First-principles data

Crystal  Symmetry  Method  Remark  Bulk modulus divided by modulus of rigidity  Longitudinal sound velocity vL [km/s]  Shear sound velocity [km/s]  Mean sound velocity vm [km/s]  Debye temperature θD [K]  Theoretical minimum κL [W m-1 K-1]
Cu2AgAu2Zn2  C2/m  r2SCAN meta-GGA  metallic, and in good metals electrons carry most of the heat  4.30  3.74  1.58  1.78  216  0.64
SrMgPdCu  R3m  r2SCAN meta-GGA  metallic, and in good metals electrons carry most of the heat  1.98  3.91  2.15  2.39  250  0.56
TiZn12  I4/mmm  r2SCAN meta-GGA  metallic, and in good metals electrons carry most of the heat  1.74  4.92  2.80  3.12  382  0.99
ScZr5N4  C2/m  r2SCAN meta-GGA  metallic, and in good metals electrons carry most of the heat  1.75  7.04  4.01  4.46  545  1.4
Zr5Pt  P4/mmm  r2SCAN meta-GGA  metallic, and in good metals electrons carry most of the heat  2.57  4.44  2.25  2.52  269  0.64
CuIn5S8  C2  r2SCAN meta-GGA  -  1.95  3.74  2.06  2.30  234  0.51
Mg4Te3Se  R3m  r2SCAN+rVV10  -  2.94  4.01  1.94  2.18  206  0.44
Co3NiB4  Pm  r2SCAN meta-GGA  metallic, and in good metals electrons carry most of the heat  2.07  8.25  4.47  4.99  753  2.5